1. Sc₉MgHf₂ (P4/mmm, #123): r2SCAN electronic density of states at the Fermi level N(E_F) 1.00 per eV per atom
2. Ca2Zn4GaSi3 (P-4m2): r2SCAN electronic density of states at the Fermi level N(E_F) 0.18 per eV per atom
3. Sr₄AlSn₃ (Pmm2, #25): r2SCAN electronic density of states at the Fermi level N(E_F) 0.27 per eV per atom
4. WCrAl₂ (P4mm, #99): r2SCAN electronic density of states at the Fermi level N(E_F) 0.40 per eV per atom
5. Sr₂Mg₁₂Ag₇ (P-6, #174): r2SCAN electronic density of states at the Fermi level N(E_F) 0.44 per eV per atom
6. Ru₅Rh₄ (I4/mmm, #139): r2SCAN electronic density of states at the Fermi level N(E_F) 0.87 per eV per atom
7. Y₆CN₂S₃ (C2/m, #12): r2SCAN electronic density of states at the Fermi level N(E_F) 0.26 per eV per atom
8. La₅In (P-62m, #189): r2SCAN electronic density of states at the Fermi level N(E_F) 1.50 per eV per atom
9. PrCo₈P₅ (Pmmn, #59): r2SCAN electronic density of states at the Fermi level N(E_F) 0.42 per eV per atom
10. YIrGe (P-62m, #189): r2SCAN electronic density of states at the Fermi level N(E_F) 0.27 per eV per atom
11. Heusler HoCu₂In: r2SCAN electronic density of states at the Fermi level N(E_F) 0.32 per eV per atom
12. LaPtAl₅ (P4/mmm, #123): r2SCAN electronic density of states at the Fermi level N(E_F) 0.38 per eV per atom
13. Zr2MoIr (P4/mmm): r2SCAN electronic density of states at the Fermi level N(E_F) 0.69 per eV per atom
14. VCr₂Mn (F-43m, #216): r2SCAN electronic density of states at the Fermi level N(E_F) 0.19 per eV per atom
15. Sr₂Zn₃AlGe₄ (P-4m2, #115): r2SCAN electronic density of states at the Fermi level N(E_F) 0.15 per eV per atom
16. Sc2MnZn6 (P-3m1): r2SCAN electronic density of states at the Fermi level N(E_F) 0.61 per eV per atom
17. Zr₈Ga₂C₃N₃ (P-3m1, #164): r2SCAN electronic density of states at the Fermi level N(E_F) 0.20 per eV per atom
18. La₂NbRh₄As₃ (P-4m2, #115): r2SCAN electronic density of states at the Fermi level N(E_F) 0.33 per eV per atom
19. Zr₃Ni₂Pd₂Sb₄ (Pm, #6): r2SCAN electronic density of states at the Fermi level N(E_F) 0.29 per eV per atom
20. Cs₂NaCaF₆ (Fm-3m, #225): r2SCAN electronic density of states at the Fermi level N(E_F) 1.39 per eV per atom
21. La₆Au₂N (P2₁/c, #14): r2SCAN electronic density of states at the Fermi level N(E_F) 0.85 per eV per atom
22. Zr₄In₂CP (P-3m1, #164): r2SCAN electronic density of states at the Fermi level N(E_F) 0.43 per eV per atom
23. Cs₂SrNpO₆ (Fm-3m, #225): r2SCAN electronic density of states at the Fermi level N(E_F) 1.06 per eV per atom
24. Ca₂RuRhSi₂ (P-4m2, #115): r2SCAN electronic density of states at the Fermi level N(E_F) 0.47 per eV per atom
25. La₂Pt₄Si₃Sb (P-4m2, #115): r2SCAN electronic density of states at the Fermi level N(E_F) 0.52 per eV per atom
26. Sr2Rh7P6 (P-421m): r2SCAN electronic density of states at the Fermi level N(E_F) 0.47 per eV per atom
27. LaCo₂Ga₉ (P6/mmm, #191): r2SCAN electronic density of states at the Fermi level N(E_F) 0.29 per eV per atom
28. CuMgInF₆ (P4₂nm, #102): r2SCAN electronic density of states at the Fermi level N(E_F) 0.10 per eV per atom
29. CaNi₂Si (R-3m, #166): r2SCAN electronic density of states at the Fermi level N(E_F) 0.51 per eV per atom
30. Sc₂Mg₂CuAu₂Zn (P-4m2, #115): r2SCAN electronic density of states at the Fermi level N(E_F) 0.52 per eV per atom
31. La2Mg3Ru2 (C2/m): r2SCAN electronic density of states at the Fermi level N(E_F) 0.49 per eV per atom
32. YAl4Sn (F-43m): r2SCAN electronic density of states at the Fermi level N(E_F) 0.55 per eV per atom